Q: What does r2SCAN+rVV10 give for the reaction O-Mo(NMe2)3* + H2O → O-Mo(NMe2)2(OH)* + HNMe2 (co-reactant's ligand exchange; following O-H* + Mo(NMe2)4 → O-Mo(NMe2)3* + HNMe2; the grafted Mo is bonded to one O of the surface) on α-cristobalite SiO2(101) with 4.9 single silanols per nm² (1.63 nm² cell)?
A: The lower bound on the TS imaginary frequency is 300 cm⁻¹.